intermetallic Ca2Zn2In (#127), Sn-for-In substitution (Sn_{In}), 1 of 6 replaced / DFT (PBEsol) / DOS within ~0.4 eV of EF: 0.586 states/eV per atom
Heusler ScPd2Sn (Fm-3m), (110) surface, 6.9 Å film / DFT (PBEsol) / DOS within ~0.2 eV of EF: 0.473 states/eV per atom
zirconium tantalum molybdenum carbide (Zr2Ta2MoC5) (#12), neutral Mo-on-Ta antisite defect (Mo_{Ta}), 30-atom supercell, elemental reference states / SevenNet-0 (machine-learned potential) / formation enthalpy: 1.46 eV
L12 Pt3In (311) (#221), 4.8 Å slab / DFT (r2SCAN) / nearest-neighbor distance averaged over all atoms: 2.634 Å / film thickness t from the outermost nuclear positions: 3.951 Å / min. internuclear distance: 2.602 Å
LiLuSTe (P3m1), I substituting for Te, 1 in 9 / vdW-DF-cx (remark: doubtful) / net spin magnetisation per cell: 0.223 μB / max. atomic spin moment ms: 0.019 μB
ruthenium boride (Ru2B3) (#194), Au-for-Ru substitution (Au_{Ru}), 1 of 16 replaced / DFT (PBEsol) / DOS within ~0.4 eV of EF: 0.244 states/eV per atom
1T-TiTe2 (#164), Cl-for-Te substitution (Cl_{Te}), 1 of 18 replaced / BEEF-vdW (remark: doubtful: it includes the strain energy of another functional's geometry) / ΔE_sub: -1.15 eV
sodium yttrium thallium chloride (NaYTl2Cl6) (#148), (11-20) slab, 3.8 Å slab / SOGGA / E_vac − E_CBM: 3.27 eV
Rb2CaZn2Se4 (C2/m), neutral Ca vacancy, 36-atom cell / DFT (r2SCAN) / average outward breathing displacement of the defect's nearest neighbours: -0.036 Å / maximum host-atom displacement Δr_max: 0.128 Å
potassium sodium iridium hydride (K2NaIrH6) (#225), (110) slab, 8.5 Å slab / hybrid DFT (HSE06) / surface energy: 0.46 J m-2
tantalum vanadium sulfide (Ta3VS10) (#6) / B1WC / calculated energy band gap: 1.64 eV
Nb4TeS5 (#8) / DFT (r2SCAN) / DOS within ~0.4 eV of EF: 0.510 states/eV per atom
φ-AgIn2 (#140) / DFT (r2SCAN) / DOS within ~0.4 eV of EF: 0.367 states/eV per atom
intermetallic MgAu14Al (#123), neutral Mg-on-Au antisite defect (Mg_{Au}) (site 4 of 5), 32-atom supercell, elemental reference states / MACE-MPA-0 (machine-learned potential) / formation enthalpy: -0.90 eV
intermetallic BaAu3Bi3 (#176) / hybrid DFT (HSE06) / DOS within ~0.4 eV of EF: 0.300 states/eV per atom
zirconium aluminum arsenide (Zr6AlAs2) (#189) / DFT (PBEsol) / bulk elastic modulus: 127 GPa